Al2La2Ge (Cmcm); r²SCAN+rVV10 (remark: the magnetic order is undecided); maximum on-site magnetic moment: 0.19 μ_B; net magnetization: 0.05 T; spin polarization ratio at the Fermi energy (absolute value): 15 %; FM stabilisation energy against the most favourable competing order: 2 meV per magnetic atom
Ca2AlTaO6 (P21/c); HSE06 hybrid DFT; calculated band-gap energy: 5.88 eV
Be2SnGeP4 (I-4); G0W0@r²SCAN; calculated G₀W₀ quasiparticle band gap: 1.80 eV
TiFeLiO4 (Imma); r²SCANh; calculated band-gap energy: 2.62 eV
SiAs2Te4 (R-3m); rev-vdW-DF2; formation enthalpy: 0.04 eV per atom
Pa3Mn2Al3 (Cmcm); r2SCAN meta-GGA; B0: 87 GPa
In5NiPu (P4/mmm); r2SCAN meta-GGA; B0: 72 GPa
NbCrTe5 (P21/m); r²SCAN+rVV10; volume: 27.5 A^3/atom
MoZr4C5 (R3m), without spin polarization; r2SCAN meta-GGA; volume: 12.5 A^3/atom
Zn12Mg3SrTe16 (I-4m2); HSEsol; magnetic moment per atom: 0.00 μB per atom
AlFe14V (Pm-3m); r2SCAN meta-GGA; formation enthalpy: -0.07 eV per atom
Al4MgSc5 (P4/mmm); r2SCAN meta-GGA; volume: 19.9 A^3/atom
Ca2NiGe2 (C2/m); r2SCAN meta-GGA; calculated density: 4.57 g/cm³; decomposition energy (negative if stable): 17 meV atom⁻¹; cohesive energy of the solid: 3.95 eV per atom; DOS at the Fermi level: 0.44 per eV per atom
Ca5SrO6 (131) (C2/m); DFT-LDA; surface energy γ: 0.80 J/m^2
AuPt (R-3m); r2SCAN meta-GGA; calculated density: 19.96 g/cm³; decomposition energy (negative if stable): 26 meV atom⁻¹; cohesive energy of the solid: 4.50 eV per atom; DOS at the Fermi level: 0.47 per eV per atom
pirquitasite (SnZnAg2S4) (I-4); HSE06 hybrid DFT; volume: 23.3 A^3/atom